Relaxed structures from a DFT study of these cases:
- 1-octanethiol adsorbed on amorphous HfO2 with 6.7 OH per nm²
- the reaction OctSH → C8H17S* + H* (by S-H scission; OctSH = 1-octanethiol) on amorphous HfO2 with 6.7 OH per nm²
- the reaction OH* + OctSH → C8H17S* + H2O (OctSH = 1-octanethiol) on amorphous HfO2 with 6.7 OH per nm²

They can include metastable forms and reference structures, such as a clean host or a free molecule. Learned potentials proposed many of the starting structures, and made any amorphous part.

A slab (C8H44Hf56O125S), relaxed in r2SCAN+rVV10 with the first 98 atoms held:
234
Lattice="15.2472 0 0 -0.319 15.6743 0 0 0 35" pbc="T T F"
H 7.604 2.005 6
H -0.179 9.842 6
O 8.225 2.324 6.655
O 0.442 10.161 6.655
H 1.45 0.731 7.021
H 4.524 0.803 7.005
H 8.914 8.568 7.021
H 11.988 8.641 7.005
O 8.821 7.727 7.479
O 1.038 15.564 7.479
O 3.826 1.022 7.627
O 11.291 8.86 7.627
H 10.919 1.131 7.691
H 3.136 8.968 7.691
O 7.547 5.319 7.869
O -0.236 13.156 7.869
O 5.129 7.232 8.066
O 12.593 15.069 8.066
Hf 7.816 3.453 8.209
H 10.625 4.383 8.22
Hf 0.033 11.29 8.209
H 2.842 12.22 8.22
O 5.897 3.012 8.3
O 10.089 3.586 8.311
O 13.361 10.85 8.3
O 2.306 11.423 8.311
O 10.721 0.922 8.61
Hf 7.031 7.106 8.559
O 2.938 8.759 8.61
Hf 14.495 14.944 8.559
O 2.511 3.734 8.75
O 9.975 11.571 8.75
O 11.856 6.194 8.916
Hf 10.344 7.409 8.914
O 4.073 14.031 8.916
Hf 2.561 15.247 8.914
Hf 4.123 2.649 8.981
H 1.353 7.215 8.958
Hf 11.587 10.486 8.981
H 8.817 15.052 8.958
O 14.827 1.235 9.287
O 7.044 9.072 9.287
O 0.89 6.638 9.578
O 8.354 14.475 9.578
O 14.596 4.25 9.751
Hf 4.214 7.455 9.782
O 6.813 12.087 9.751
Hf 11.678 15.292 9.782
O 8.764 6.704 9.932
O 0.981 14.541 9.932
Hf 10.463 2.474 10.042
Hf 2.68 10.312 10.042
O 3.262 1.059 10.13
O 8.433 2.797 10.117
Hf 1.417 4.688 10.109
O 10.726 8.896 10.13
O 0.65 10.634 10.117
Hf 8.881 12.526 10.109
Hf 13.088 5.505 10.356
O 3.423 5.713 10.389
O 6.07 6.754 10.431
Hf 5.305 13.342 10.356
O 10.887 13.55 10.389
O 13.534 14.591 10.431
O 11.571 4.074 10.567
O 3.788 11.911 10.567
O 12.37 1.489 10.836
Hf 14.381 2.308 10.78
O 4.587 9.326 10.836
Hf 6.598 10.145 10.78
O 4.514 3.097 10.872
O 11.978 10.934 10.872
O 10.217 0.44 10.973
O 13.995 7.212 10.951
O 2.434 8.277 10.973
O 6.212 15.049 10.951
O 1.076 2.909 11.216
O 8.54 10.746 11.216
O 6.831 4.718 11.661
Hf 7.788 6.702 11.7
Hf 0.68 7.495 11.69
O 14.295 12.555 11.661
Hf 0.005 14.54 11.7
Hf 8.144 15.332 11.69
Hf 4.758 4.939 11.828
Hf 12.222 12.776 11.828
Hf 2.804 2.056 11.92
Hf 10.268 9.893 11.92
O 0.854 5.526 11.956
O 8.318 13.363 11.956
O 11.955 6.266 12.061
O 4.172 14.104 12.061
O 10.081 2.694 12.168
Hf 8.046 3.218 12.179
O 13.575 4.257 12.203
O 2.298 10.531 12.168
Hf 0.263 11.055 12.179
O 5.792 12.095 12.203
O 1.736 0.349 12.338
O 14.597 0.894 12.264
O 7.28 1.348 12.332
O 9.205 8.185 12.336
O 6.814 8.727 12.266
O 14.745 9.184 12.331
O 9.192 5.189 12.55
O 1.406 13.033 12.543
O 3.048 4.082 12.594
Hf 11.316 4.387 12.634
O 10.506 11.92 12.585
Hf 3.523 12.23 12.635
Hf 3.597 8.726 12.74
Hf 11.353 0.88 12.761
O 4.594 6.864 12.787
Hf 13.143 7.796 12.777
O 12.051 14.71 12.807
Hf 5.359 15.635 12.783
O 4.219 1.25 13.148
O 11.698 9.1 13.158
O 9.628 0.043 13.466
O 12.134 2.608 13.507
O 1.856 7.911 13.468
O 4.359 10.46 13.478
Hf 14.965 4.735 13.605
O 14.564 6.736 13.601
Hf 7.156 12.581 13.606
O 6.783 14.588 13.625
O 7.352 6.661 13.727
O 14.805 14.5 13.725
O 5.154 4.562 13.917
O 12.621 12.377 13.9
Hf 0.571 0.939 13.986
Hf 8.04 8.77 13.991
O 2.184 2.279 14.224
O 7.888 3.567 14.246
O 9.656 10.106 14.222
O 0.101 11.421 14.245
O 14.927 2.774 14.281
O 7.163 10.615 14.26
O 10.691 4.786 14.529
O 2.891 12.612 14.526
Hf 3.083 4.218 14.58
Hf 10.556 12.019 14.567
Hf 5.481 6.688 14.748
Hf 12.946 14.527 14.748
O 1.393 5.281 14.79
Hf 8.733 5.502 14.757
O 4.046 8.379 14.825
O 8.87 13.114 14.807
Hf 0.959 13.354 14.756
O 11.752 0.534 14.9
H 15.019 7.154 14.915
H 7.268 15.191 14.909
O 5.928 1.395 15.007
O 13.442 9.249 15.018
Hf 3.673 1.024 15.148
O 13.407 4.511 15.068
O 9.452 7.587 15.066
Hf 5.353 10.156 15.133
O 5.622 12.337 15.067
O 1.644 15.429 15.068
Hf 13.129 2.339 15.158
O 12.267 7.101 15.217
Hf 11.141 8.856 15.152
O 4.432 14.909 15.233
O 14.229 0.591 15.376
Hf 6.182 3.41 15.372
Hf 2.209 7.305 15.374
O 6.475 8.421 15.391
Hf 13.656 11.269 15.372
Hf 9.664 15.009 15.379
O 3.745 5.951 15.612
O 11.233 13.727 15.592
O 4.103 3.031 15.826
O 0.142 7.411 15.836
O 11.578 10.849 15.818
O 7.646 15.409 15.833
O 6.82 5.368 15.855
O 14.268 13.227 15.86
Hf 11.885 5.326 16.056
Hf 4.089 13.112 16.074
O 12.035 3.214 16.741
O 9.79 5.341 16.706
O 4.196 10.944 16.679
O 1.984 13.175 16.702
Hf 6.247 0.312 16.836
Hf 13.768 8.192 16.799
O 2.33 8.603 16.9
H 3.468 10.346 16.948
H 1.353 3.714 16.993
O 4.19 0.834 17.227
O 6.678 2.448 17.165
H 11.35 2.703 17.194
O 11.685 8.667 17.228
O 14.129 10.317 17.181
H 9.41 5.83 17.442
H 1.621 13.668 17.443
H 12.7 0.948 17.472
H 1.575 8.662 17.504
H 4.094 1.701 17.639
O 13.05 6.262 17.571
H 11.594 9.539 17.631
O 5.204 14.042 17.565
H 1.49 1.144 17.67
H 1.419 6.125 17.731
S 9.819 15.575 17.849
H 11.804 14.192 17.861
H 14.56 2.157 17.955
H 7.063 2.679 18.012
H 2.977 5.332 18.03
H 14.605 10.504 17.994
H 14.302 15.247 17.957
C 1.26 3.991 18.052
H 0.183 4.086 18.228
C 1.92 5.337 18.302
H 13.367 5.948 18.418
H 5.635 13.904 18.413
C 12.747 0.503 18.469
O 14.901 8.283 18.473
C 11.452 15.021 18.478
O 7.092 0.208 18.612
C 14.215 0.213 18.75
C 1.216 1.506 18.669
H 8.035 0.235 18.823
C 14.949 1.548 18.781
H 2.92 2.851 18.79
C 1.832 2.882 18.927
H -0.027 7.523 18.963
H 12.385 1.279 19.154
H 1.632 0.782 19.378
H 1.852 5.616 19.358
H 11.291 14.644 19.49
H 14.663 2.088 19.694
H 14.025 15.354 19.698
H 1.677 3.148 19.98

A slab (C8H44Hf56O125S), relaxed in r2SCAN+rVV10 with the first 98 atoms held:
234
Lattice="15.2472 0 0 -0.319 15.6743 0 0 0 35" pbc="T T F"
H 7.604 2.005 6
H -0.179 9.842 6
O 8.225 2.324 6.655
O 0.442 10.161 6.655
H 1.45 0.731 7.021
H 4.524 0.804 7.005
H 8.914 8.568 7.021
H 11.988 8.641 7.005
O 8.821 7.727 7.479
O 1.038 15.564 7.479
O 3.826 1.022 7.627
O 11.291 8.86 7.627
H 10.919 1.131 7.691
H 3.136 8.968 7.691
O 7.547 5.319 7.87
O -0.236 13.156 7.87
O 5.129 7.232 8.066
O 12.593 15.069 8.066
Hf 7.816 3.453 8.209
H 10.625 4.383 8.22
Hf 0.032 11.29 8.209
H 2.842 12.22 8.22
O 5.897 3.012 8.3
O 10.089 3.586 8.312
O 13.361 10.85 8.3
O 2.306 11.423 8.312
O 10.721 0.922 8.61
Hf 7.031 7.106 8.558
O 2.938 8.759 8.61
Hf 14.495 14.944 8.558
O 2.511 3.734 8.75
O 9.975 11.571 8.75
O 11.856 6.194 8.916
Hf 10.344 7.409 8.914
O 4.073 14.031 8.916
Hf 2.561 15.247 8.914
Hf 4.123 2.649 8.981
H 1.353 7.215 8.958
Hf 11.587 10.486 8.981
H 8.817 15.052 8.958
O 14.827 1.235 9.287
O 7.044 9.072 9.287
O 0.89 6.638 9.578
O 8.354 14.475 9.578
O 14.596 4.25 9.751
Hf 4.214 7.455 9.782
O 6.813 12.088 9.751
Hf 11.678 15.292 9.782
O 8.764 6.704 9.932
O 0.981 14.541 9.932
Hf 10.463 2.474 10.042
Hf 2.68 10.312 10.042
O 3.262 1.059 10.13
O 8.433 2.797 10.117
Hf 1.417 4.688 10.109
O 10.726 8.896 10.13
O 0.65 10.634 10.117
Hf 8.881 12.526 10.109
Hf 13.088 5.505 10.356
O 3.423 5.713 10.39
O 6.07 6.754 10.431
Hf 5.305 13.342 10.356
O 10.887 13.55 10.39
O 13.534 14.591 10.431
O 11.571 4.074 10.567
O 3.788 11.911 10.567
O 12.37 1.489 10.836
Hf 14.381 2.308 10.78
O 4.586 9.326 10.836
Hf 6.598 10.145 10.78
O 4.514 3.097 10.872
O 11.978 10.934 10.872
O 10.217 0.44 10.973
O 13.995 7.212 10.951
O 2.434 8.277 10.973
O 6.212 15.049 10.951
O 1.076 2.909 11.216
O 8.54 10.746 11.216
O 6.831 4.718 11.661
Hf 7.788 6.702 11.7
Hf 0.68 7.495 11.69
O 14.295 12.555 11.661
Hf 0.005 14.54 11.7
Hf 8.144 15.332 11.69
Hf 4.758 4.939 11.828
Hf 12.222 12.776 11.828
Hf 2.804 2.056 11.92
Hf 10.268 9.893 11.92
O 0.854 5.526 11.956
O 8.318 13.363 11.956
O 11.955 6.266 12.061
O 4.172 14.104 12.061
O 10.081 2.694 12.168
Hf 8.046 3.218 12.179
O 13.575 4.257 12.203
O 2.298 10.531 12.168
Hf 0.263 11.055 12.179
O 5.792 12.094 12.203
O 1.734 0.348 12.335
O 14.593 0.893 12.264
O 7.282 1.346 12.332
O 9.201 8.187 12.336
O 6.812 8.729 12.267
O 14.743 9.184 12.33
O 9.191 5.188 12.547
O 1.406 13.029 12.544
O 3.046 4.082 12.591
Hf 11.309 4.392 12.634
O 10.51 11.918 12.595
Hf 3.523 12.229 12.635
Hf 11.372 0.888 12.747
Hf 3.593 8.725 12.744
O 4.591 6.863 12.788
Hf 13.144 7.802 12.773
O 12.05 14.703 12.795
Hf 5.36 15.637 12.78
O 4.217 1.245 13.151
O 11.684 9.086 13.16
O 9.634 0.054 13.463
O 12.135 2.619 13.497
O 1.85 7.909 13.47
O 4.356 10.459 13.482
Hf 14.959 4.733 13.606
O 14.552 6.733 13.606
Hf 7.158 12.578 13.611
O 6.776 14.584 13.627
O 7.348 6.66 13.727
O 14.804 14.494 13.723
O 5.154 4.559 13.914
O 12.613 12.393 13.914
Hf 0.572 0.934 13.986
Hf 8.039 8.77 13.991
O 2.187 2.275 14.223
O 7.887 3.566 14.243
O 9.653 10.112 14.234
O 0.097 11.413 14.243
O 14.934 2.772 14.278
O 7.158 10.613 14.264
O 10.691 4.794 14.529
O 2.895 12.618 14.527
Hf 3.082 4.212 14.576
Hf 10.55 12.032 14.579
Hf 5.478 6.684 14.75
Hf 12.941 14.518 14.747
O 1.389 5.268 14.801
Hf 8.735 5.506 14.76
O 4.037 8.377 14.831
O 8.864 13.126 14.806
Hf 0.955 13.35 14.757
O 11.78 0.534 14.854
H 15.008 7.146 14.924
H 7.259 15.138 14.919
O 5.932 1.386 15.009
O 13.42 9.233 15.012
Hf 13.132 2.331 15.148
O 13.411 4.507 15.077
O 9.446 7.586 15.065
Hf 5.349 10.15 15.137
O 5.622 12.334 15.079
O 1.644 15.424 15.07
Hf 3.672 1.02 15.157
Hf 11.139 8.857 15.161
O 12.246 7.091 15.272
O 4.431 14.909 15.262
O 14.232 0.58 15.363
Hf 6.186 3.406 15.37
Hf 2.2 7.29 15.379
O 6.47 8.418 15.391
Hf 13.655 11.258 15.375
Hf 9.664 15.066 15.352
O 3.741 5.944 15.611
O 11.21 13.759 15.622
O 4.109 3.03 15.82
O 0.133 7.396 15.845
O 11.578 10.857 15.824
O 7.644 15.372 15.84
O 6.818 5.364 15.855
O 14.27 13.216 15.86
Hf 11.878 5.292 16.078
Hf 4.086 13.106 16.084
O 12.024 3.164 16.727
O 9.778 5.328 16.705
O 4.199 10.938 16.691
O 1.979 13.154 16.703
Hf 6.247 0.305 16.836
Hf 13.746 8.161 16.802
O 2.324 8.541 16.938
H 1.351 2.529 17
H 3.476 10.346 16.975
H 11.292 2.609 17.079
O 4.188 0.857 17.241
O 6.688 2.437 17.163
H -0.071 4.407 17.246
O 11.676 8.667 17.241
O 14.153 10.292 17.16
H 12.655 0.354 17.421
H 2.443 4.907 17.53
H 9.392 5.782 17.459
H 1.571 8.589 17.545
H 1.605 13.622 17.455
S 10.243 0.582 17.618
H 4.107 1.736 17.628
O 13.054 6.225 17.59
O 5.186 14.048 17.587
H 11.591 9.527 17.668
H 0.052 0.71 17.791
H 14.146 2.031 17.772
C 0.94 2.672 18.008
H 7.107 2.683 17.99
H 14.611 10.466 17.986
C 0.507 4.133 18.137
C 11.921 0.113 18.196
H 13.59 5.765 18.241
H 1.379 6.133 18.223
C 15.063 1.669 18.26
C 1.684 5.085 18.296
H 11.625 14.704 18.331
H 5.639 13.886 18.419
O 14.849 8.272 18.496
O 7.163 0.163 18.578
H 8.099 0.34 18.738
H 1.763 2.467 18.705
H 15.084 4.233 19.002
H 14.988 7.566 19.128
H 2.176 4.948 19.263
H 12.213 1.897 19.364
C 12.277 0.811 19.503
H 13.647 15.133 19.608
C 14.771 1.452 19.741
C 13.673 0.429 20.029
H 11.512 0.553 20.239
H 0.45 1.125 20.228
H 14.499 2.403 20.213
H 13.62 0.283 21.111
